Simulation summary

rev-vdW-DF2 gives the band of the Mo-O stretch of O bonded to Mo and Si (mixed with the Si-O stretch of O bonded to Mo and Si; one mode per cell) at the reacting site before the step O-MoCl4* + AlMe3 → O-MoMeCl3* + AlMe2Cl (earlier: MoCl5 binds at O-H and loses Cl as HCl) on α-cristobalite SiO₂(101) surface with 4.9 single silanol groups per nm² (1.6 nm² cell) a mean length of the stretching bonds of 1.803 Å.